When gallium incorporated on the magnesium sublattice (Ga_{Mg}) in magnesium monoxide (1-in-16 replacement) is calculated with DFT-LDA (remark: doubtful: the moment doesn't fit the electron count, so bands are partly filled on this k-mesh), the net spin moment of the cell is 0.588 μB and the largest spin moment on one atom is 0.222 μB.
When a neutral Si vacancy (site 11 of 12) in GeSi3 (Pm) (32-atom cell) is calculated with DFT (PBEsol) (remark: doubtful), the net spin moment of the cell is 0.295 μB and the largest spin moment on one atom is 0.038 μB.
When palladium incorporated on the zinc sublattice (Pd_{Zn}) in stannite-type copper zinc tin sulphide (1-in-4 replacement) is calculated with r²SCAN+rVV10 (remark: doubtful: the moment doesn't fit the electron count, so bands are partly filled on this k-mesh), the net spin moment of the cell is 0.594 μB and the largest spin moment on one atom is 0.189 μB.
We ran HSE06 hybrid DFT on niobium incorporated on the zirconium sublattice (Nb_{Zr}) in ordered BaZr0.5Ti0.5O3 (Fm-3m, #225) (1-in-4 replacement) (remark: doubtful) and found that its net spin moment of the cell is 0.500 μB and its largest spin moment on one atom is 0.094 μB.
When germanium incorporated on the phosphorus sublattice (Ge_{P}) in Mg3O14P2Pb3Te (P321, #150) (1-in-4 replacement) is calculated with r2SCAN meta-GGA, the net spin moment of the cell is 0.997 μB and the largest spin moment on one atom is 0.093 μB.
We ran r²SCAN+D3(BJ)-ATM on gallium incorporated on the zinc sublattice (Ga_{Zn}) (site 1 of 3) in Cd2HgS6Zn3 (P3m1, #156) (1-in-12 replacement) (remark: doubtful: the moment doesn't fit the electron count, so bands are partly filled on this k-mesh) and found that its net spin moment of the cell is 0.556 μB and its largest spin moment on one atom is 0.105 μB.
When bromine incorporated on the oxygen sublattice (Br_{O}) in 2H-CuO2Y (1-in-16 replacement) is calculated with DFT (PBEsol), the net spin moment of the cell is 0.999 μB and the largest spin moment on one atom is 0.140 μB.
When antimony incorporated on the tellurium sublattice (Sb_{Te}) (site 2 of 2) in BiBr4Te2 (P-1, #2) (1-in-8 replacement) is calculated with r²SCAN+D3(BJ), the net spin moment of the cell is 1 μB and the largest spin moment on one atom is 0.305 μB.